DFT results

HSE06 run on Ti9Mn3CN2 (P-3m1) finished: computed electronic band gap = 0.00 eV
HSE06+D3(BJ) run on 1T-NbS2 (P-3m1), at p = 0.5 GPa finished: computed electronic band gap = 0.00 eV [experiment: NbS2 (phase not stated) at ambient pressure: band gap = 0 eV (a metal, no gap)]
r²SCAN run on monoclinic B2SbAs (Cm), +1% [100] uniaxial strain finished: computed electronic band gap = 0.72 eV
r²SCAN run on monoclinic Sr2LaWO6 (C2/m) finished: computed electronic band gap = 0.00 eV
LDA run on trigonal CoNi3SiGe (P3m1), at p = 6 GPa finished: computed electronic band gap = 0.00 eV
HSE06+D3(BJ) run on triclinic C6H10INO2 (P-1) finished: computed electronic band gap = 5.01 eV
TPSS run on tetragonal Na2O8IBr (I-4m2) finished: computed electronic band gap = 2.47 eV
LDA run on C4H5N3Se (P-1) finished: computed electronic band gap = 3.25 eV
TM run on hexagonal TaMnC (P-62m) finished: computed electronic band gap = 0.00 eV
HSE06 run on orthorhombic Cd3MgS2Se2 (Cmmm) finished: computed electronic band gap = 0.58 eV
r2SCAN+SOC run on tetragonal CuGaSb (I4mm) finished: computed electronic band gap = 0.00 eV
HSE12s run on CoIn2TiO6 (R3), +2.25% biaxial strain in the (0001) plane finished: computed electronic band gap = 0.45 eV
r²SCAN run on rhombohedral K2MnGeF6 (R-3), biaxial ε∥ = -2%, (0001) plane finished: computed electronic band gap = 2.81 eV
GW (G0W0 from r2SCAN) run on trigonal GaBN2 (P3m1), biaxial ε∥ = +1%, (0001) plane finished: computed electronic band gap = 5.00 eV
HSE06 run on trigonal PbZn7O8 (P3m1) finished: computed electronic band gap = 2.41 eV
r2SCAN+rVV10 run on monoclinic Ru4NiAl5 (C2/m) finished: computed electronic band gap = 0.00 eV
r²SCAN run on tetragonal MnGaGe (P4/nmm), ferromagnetic order finished: computed electronic band gap = 0.00 eV
ωB97X run on monoclinic NaBiHf2O6 (C2/m) finished: computed electronic band gap = 8.79 eV
r2SCANh run on orthorhombic Ag2HgSiSe4 (Pmn2_1) finished: computed electronic band gap = 0.98 eV
r²SCAN run on tetragonal TiPt5P (P4/mmm), biaxial ε∥ = +1%, (001) plane finished: computed electronic band gap = 0.00 eV
r2SCAN+rVV10 run on TiSn3SSe7 (P3m1), at 2 GPa finished: computed electronic band gap = 0.21 eV
HSE06 run on orthorhombic MnSn2TaO8 (Imm2) (remark: doubtful) finished: computed electronic band gap = 0.56 eV
PBEsol run on PdNiInSn (P4mm), -3.6% uniaxial strain along [001] finished: computed electronic band gap = 0.00 eV
r2SCAN+rVV10 run on Ta3Ag2 (I4/mmm), on the lattice of Ta3Cu2 finished: computed electronic band gap = 0.00 eV